At the r²SCAN on HSE06 geometries level, the P–P complex (P_{Si}–P_{Si}) in Si2N2O [Cmc21, orthorhombic] (charge -1, spin 1/2, about C1 symmetry, nucleus: O with 2 Si at 1.62 Å, 3.16 Å from the atom with the most spin) (remark: this charge is never the stable one; in a test radical the isotropic part was over 25% off the all-electron value) shows an isotropic hyperfine parameter a for ¹⁷O of -17.5 MHz and an anisotropic part b of the ¹⁷O hyperfine interaction (A∥ = a_iso + 2b) of -3.85 MHz. According to PBEsol on HSE06 geometries, Li on Al's site in alpha-Al2O3 [R-3c] (charge -1, spin 1/2, about C1 symmetry, nucleus: O with 3 Al at 1.79 to 1.90 Å and 1 Li at 1.90 Å, 2.95 Å from the atom with the most spin) has an isotropic hyperfine parameter a for ¹⁷O of -2.55 MHz, an anisotropic part b of the ¹⁷O hyperfine interaction (A∥ = a_iso + 2b) of -7.42 MHz, an e²qQ/h for ¹⁷O of 2.57 MHz and a local spin population from Voronoi analysis of 0.045 electrons. According to DD-PBE0 on HSE06 geometries, the N–Ga complex (N_{O}–Ga_{Mg}) in magnesium oxide (MgO) (charge +1, spin 1/2, about C2v symmetry, nucleus: O with 6 Mg at 2.08 to 2.11 Å, 3.04 Å from the atom with the most spin, mean of 4 alike) has an isotropic hyperfine parameter a for ¹⁷O of -0.52 MHz, an anisotropic part b of the ¹⁷O hyperfine interaction (A∥ = a_iso + 2b) of -1.28 MHz, an e²qQ/h for ¹⁷O of 0.14 MHz and a local spin population from Voronoi analysis of 0.005 electrons. At the PBEsol on HSE06 geometries level, Pb at the Hf position in monoclinic HfO2 [P21/c, monoclinic] (charge -1, spin 1/2, about C1 symmetry, nucleus: O with 3 Hf at 2.12 to 2.21 Å and 1 Pb at 2.40 Å, 2.4 Å from the atom with the most spin) (remark: this charge is never the stable one) shows an isotropic hyperfine parameter a for ¹⁷O of -24.4 MHz, an anisotropic part b of the ¹⁷O hyperfine interaction (A∥ = a_iso + 2b) of -9.23 MHz, an e²qQ/h for ¹⁷O of -0.78 MHz and a local spin population from Voronoi analysis of 0.066 electrons. At the PBEsol on HSE06 geometries level, the P–N complex (P_{Si}–N_{O}) in hafnon (HfSiO4) (charge +1, spin 1/2, about Cs symmetry, nucleus: O with 1 P at 1.54 Å and 2 Hf at 2.18 to 2.42 Å, 2.42 Å from the atom with the most spin) shows an isotropic hyperfine parameter a for ¹⁷O of 1.15 MHz, an anisotropic part b of the ¹⁷O hyperfine interaction (A∥ = a_iso + 2b) of -4.79 MHz, an e²qQ/h for ¹⁷O of -4.91 MHz and a local spin population from Voronoi analysis of 0.028 electrons. According to DD-PBE0 on HSE06 geometries, Tc at the Ti position in rutile (TiO2) (charge -1, spin 1, about D2h symmetry, nucleus: O with 3 Ti at 1.93 to 1.99 Å, 5.39 Å from the atom with the most spin, mean of 4 alike) has an isotropic hyperfine parameter a for ¹⁷O of -0.24 MHz, an anisotropic part b of the ¹⁷O hyperfine interaction (A∥ = a_iso + 2b) of -0.18 MHz and a local spin population from Voronoi analysis of 0.002 electrons. At the PBEsol on HSE06 geometries level, Cu on Zn's site next to Na on Zn's site in wurtzite ZnO [P63mc] (charge 0, spin 1, about Cs symmetry, nucleus: O with 1 Cu at 1.84 Å, 2 Zn at 1.97 Å and 1 Na at 2.25 Å, 1.84 Å from the atom with the most spin) shows an isotropic hyperfine parameter a for ¹⁷O of -12.5 MHz, an anisotropic part b of the ¹⁷O hyperfine interaction (A∥ = a_iso + 2b) of -14.7 MHz and a local spin population from Voronoi analysis of 0.254 electrons. At the DD-PBE0 on HSE06 geometries level, Ag on Zr's site in monoclinic ZrO2 [P21/c] (charge +2, spin 1/2, about C1 symmetry, nucleus: O with 3 Zr at 2.07 to 2.13 Å, 2.67 Å from the atom with the most spin) (remark: a lower, rearranged state exists) shows an isotropic hyperfine parameter a for ¹⁷O of -8.32 MHz, an anisotropic part b of the ¹⁷O hyperfine interaction (A∥ = a_iso + 2b) of -12.1 MHz and a local spin population from Voronoi analysis of 0.071 electrons. At the r²SCAN on HSE06 geometries level, C on O's site next to Y on Zr's site in HfZrO4 [Pc] (polar orthorhombic phase, Hf and Zr in alternate (001) planes, charge 0, spin 1/2, on the O site with 2 Hf and 1 Zr at a mean 2.11 Å, about C1 symmetry, nucleus: O with 1 Zr at 2.00 Å, 1 Hf at 2.05 Å and 1 Y at 2.28 Å, 2.81 Å from the atom with the most spin) (remark: this charge is never the stable one; in a test radical the isotropic part was over 25% off the all-electron value) shows an isotropic hyperfine parameter a for ¹⁷O of -7.70 MHz and an anisotropic part b of the ¹⁷O hyperfine interaction (A∥ = a_iso + 2b) of -2.66 MHz. According to PBEsol on HSE06 geometries, the In–In complex (In_{Sn}–In_{Sn}) in rutile SnO2 (charge +1, spin 3/2, about C1 symmetry, nucleus: O with 2 Sn at 2.16 to 2.18 Å and 1 In at 2.30 Å, 3.37 Å from the atom with the most spin) (remark: a lower, rearranged state exists; a state with opposed spins is lower; the ground state is unsure; not a gapped ground state in this method) has an isotropic hyperfine parameter a for ¹⁷O of -6.37 MHz, an anisotropic part b of the ¹⁷O hyperfine interaction (A∥ = a_iso + 2b) of -25.0 MHz, an e²qQ/h for ¹⁷O of -4.76 MHz and a local spin population from Voronoi analysis of 0.526 electrons. At the HSE06 level, Rh at the Ge position in rutile GeO2 (charge 0, spin 1/2, about D2h symmetry, nucleus: O with 3 Ge at 1.88 to 1.91 Å, 3.93 Å from the atom with the most spin, mean of 8 alike) shows an isotropic hyperfine parameter a for ¹⁷O of -0.62 MHz, an anisotropic part b of the ¹⁷O hyperfine interaction (A∥ = a_iso + 2b) of -0.59 MHz, an e²qQ/h for ¹⁷O of 8.00 MHz, an asymmetry parameter η of 0.09, a local spin population from Voronoi analysis of 0.002 electrons and a p-projected spin magnetization within the atom's PAW sphere of 0.002 electrons. According to r²SCAN on HSE06 geometries, Li on Ga's site next to a vacancy of O in beta-Ga2O3 [C2/m] (charge -1, spin 1/2, on the O site with 3 Ga at a mean 1.91 Å and the Ga site with 6 O at a mean 2.00 Å, about C1 symmetry, nucleus: O with 3 Ga at 1.84 to 1.94 Å, 1.86 Å from the atom with the most spin) (remark: this charge is never the stable one; in a test radical the isotropic part was over 25% off the all-electron value) has an isotropic hyperfine parameter a for ¹⁷O of -57.4 MHz and an anisotropic part b of the ¹⁷O hyperfine interaction (A∥ = a_iso + 2b) of -12.1 MHz.